Formula	Symmetry	System	Functional	Calculated band-gap energy [eV]	experimental value
ordered WSe$_{1.5}$S$_{0.5}$	Cm	-	DFT-HSE06	1.4	-
NbSbO$_{5}$	Cmc2$_{1}$	-	RPBE	2.5	-
ordered Hf$_{0.5}$Zr$_{0.5}$O$_{2}$(100)	Pmmn	thickness t = 7.1 Å	HSE06@PBE	5.4	-
Al2PSb	R3m	(11-20) surface, 4.1 Å film	PBE0@PBE	3.2	-
Sc3In2GaN6	C2/m	(010) surface, 9.6 Å film	DFT-PBEsol	0.7	-
Cd$_{2}$Hg$_{3}$ZnTe$_{6}$(010)	Cm	thickness t = 13.5 Å	WC	1.2	-
In4ScAlN6	Cm	-	DFT-PBE	0.7	-
GaAl$_{2}$P$_{3}$(100)	Imm2	thickness t = 5.8 Å	HSE06@PBE	1.1	-
La$_{3}$Y$_{3}$Ta$_{2}$O$_{14}$	Pm	-	DFT-r2SCAN	4.0	-
InGaZnO4	R3m	(11-20) surface, 8.4 Å film	HSE06@PBE	2.9	bulk InGaZnO4 (R-3m): band gap = 3.5 eV (single crystal)
WO$_{2}$Br$_{2}$	Pmma	freestanding sheet, N = 2 layers	HSE06@PBE	1.8	-
vacancy-ordered double perovskite Cs$_{2}$SnCl$_{6}$	Fm-3m	-	HSE06@PBE	4.0	band gap = 3.9 eV (vacancy-ordered double perovskite)